We ran DD-r²SCAN on N at the O position next to N at the O position in monoclinic hafnia [P2$_{1}$/c, #14] (on the O site with 3 Hf neighbours at a mean 2.08 Å and the O site with 3 Hf neighbours at a mean 2.08 Å, net spin 1 μB at charge +3 and 2 μB at charge +2, in a metastable form at charge +2) (remark: it has rearranged away from the named sites) and found that its transition level above valence band (+3/+2) is 2.69 eV and its transition level below conduction band (+3/+2) is 3.89 eV.
We ran HSE06 ΔSCF on r²SCAN geometries on Mg at the Ga position next to In at the Ga position in wurtzite gallium nitride (charge -1, atom: N with 2 Ga at 1.89 Å, 1 Mg at 2.02 Å and 1 In at 2.08 Å, 2.0 Å from the defect) (remark: such values missed their lab check) and found that its core-level N 1s binding-energy shift (relative to the perfect crystal) is -1.21 eV.
We ran DD-RSH-CAM on Ge at the P position in ordered In$_{0.25}$Al$_{0.75}$P [P$\bar{4}$3m, #215] (an ordered alloy) and found that its distance from the Ge atom to its nearest neighbour, Al (charge +1) is 2.47 Å, its displacement of the Ge atom from the lattice site (charge +1) is 0.27 Å, its distance from the Ge atom to its nearest neighbour, Al (charge 0) is 2.45 Å, its displacement of the Ge atom from the lattice site (charge 0) is 0.11 Å, its distance from the Ge atom to its nearest neighbour, Al (charge -1) is 2.42 Å and its displacement of the Ge atom from the lattice site (charge -1) is 0.04 Å.
When the oxidation of the Ga–P bond in the GaP cluster model Ga(OH)$_{2}$(H$_{2}$O)-PH$_{2}$ by H$_{2}$O$_{2}$ in aqueous solution (4 further explicit waters, etchant at 1 mol/L, multistep oxidation) is calculated with ωB97M-V/SMD//B3LYP-D4 (remark: this method missed its lab check; the change with temperature is unreliable; probably too high, as this functional overestimates saddles with a long O-O bond; the metal has fewer neighbors than in many solids, so may react far more easily than its film; the metal may hold too few waters; ωB97M-V's barriers on metals are below measured ones), the Gibbs energy barrier at 80 °C (largest rise from the reactants or any minimum reached first) is 104.5 kJ/mol and the log10 of the Eyring rate per bond in s⁻¹ (80 °C, 1 mol/L of etchant) is -2.6.
When a C atom (in C2H6Ga; bonded to 3 H and Ga; one of 2 alike) of the adsorbed product of the step Si-H* + GaMe3 → Si-GaMe2* + CH4 on (2×1)-reconstructed Si$_{0.5}$Ge$_{0.5}$(100) with each dimer atom capped by a single H (coverage 0.82 per nm²) is calculated with r²SCAN ΔSCF on r²SCAN+rVV10 geometries (remark: its lab check passed, but had no case like this; one random arrangement of the alloy; the product may have lower forms), the core-level C 1s binding energy (from the vacuum level of the adsorbate-free surface, calibrated to one measured line) is 288.54 eV.
We ran transition-state theory on r²SCAN+rVV10 on a single Na adatom on Si(100)-(2×1), with one OH and one H on each dimer, and every OH on the same side of the row (remark: this method missed its lab check on barriers; may depend on the cell and k-mesh) and found that its rate per path of hopping in the easiest direction (25 °C) is 390000 s⁻¹, its rate per path of hopping in the easiest direction (100 °C) is 9.7e+06 s⁻¹, its rate per path of hopping in the easiest direction (250 °C) is 3.9e+08 s⁻¹ and its rate per path of hopping in the easiest direction (400 °C) is 3e+09 s⁻¹.
When a Zn atom (neighbours O at 1.93, 1.95 and 1.99 Å; nearest metal Zn at 2.89 Å; 1.74 Å from the defect) at an O vacancy with one H 3.2 Å away (charge 0; as H on metal; the missing O was bonded to 2 Ga and 1 Zn; the metals nearest to the vacant site are Ga at 1.6 Å, Zn at 1.7 Å, Zn at 2.6 Å, Ga at 3.1 Å and Ga at 3.2 Å) in a-GaZnO (Ga:Zn = 1:1) is calculated with r2SCAN (remark: not checked against measurements; a learned potential made the glass; the isotropic part lacks core polarization; this form is never the stable one in HSE06), the isotropic ⁶⁷Zn hyperfine coupling is 119 MHz, the principal ⁶⁷Zn hyperfine value (smallest in size) is 109 MHz, the principal ⁶⁷Zn hyperfine value (middle in size) is 112 MHz and the principal ⁶⁷Zn hyperfine value (largest in size) is 136 MHz.
We ran ωB97X-D3(BJ) on gaseous W(SiHBrCl)Br4 and found that its dipole moment is 1.50 D.